Na4ZnAs2 (space group R-3m), -2.4% biaxial strain in the (0001) plane; r2SCAN0; calculated smallest direct gap: 2.257 eV
Ba4Bi2O (space group I4mm), keeping the Sr4Bi2O lattice; DFT-LDA; calculated smallest direct gap: 0.170 eV
P2Sr3 (space group P-3m1); DFT-LDA; calculated smallest direct gap: 1.064 eV
H2HfSe (space group R3m), -0.75% (0001) biaxial strain; DD-r2SCANH; calculated smallest direct gap: 1.298 eV
AlTe (space group R-3m), +0.75% (0001) biaxial strain; GW (G₀W₀@PBEsol); calculated smallest direct gap: 2.226 eV
CdHg2Te6Zn3 (space group P3m1); r2SCANh; calculated smallest direct gap: 0.888 eV
AgI6LiPb2 (space group R3), external pressure of 8 GPa; r2SCAN+SOC; calculated smallest direct gap: 1.932 eV
CdMg3Se8Zn4 (space group P3m1); HSE06 hybrid DFT; calculated smallest direct gap: 2.127 eV
AsBrO (space group P4/nmm), keeping the SbOBr lattice; r2SCAN+D3(BJ); calculated smallest direct gap: 1.324 eV
ordered Ge0.5Si0.5O2 (space group Cmmm), external pressure of 9 GPa; HSE06 hybrid DFT; calculated smallest direct gap: 5.714 eV
Al5GaP6 (space group Pmm2); DD-PBE0; calculated smallest direct gap: 2.203 eV
ordered Sn0.25Si0.75O2 (space group Cmmm); BLYP; calculated smallest direct gap: 3.465 eV
IrKO6Rb2 (space group Fm-3m); evGW0@PBEsol; calculated smallest direct gap: 2.206 eV; median energy of the optical transitions: 3.784 eV
Hf3O8Sn (space group Immm); DD-r2SCANH; calculated smallest direct gap: 5.508 eV
In3AlSb3As (space group Cm), -1.5% uniaxial strain along [100]; HSE06 hybrid DFT; calculated smallest direct gap: 0.474 eV
AlCa2O6V (space group Fm-3m); HSE06 hybrid DFT; calculated smallest direct gap: 2.632 eV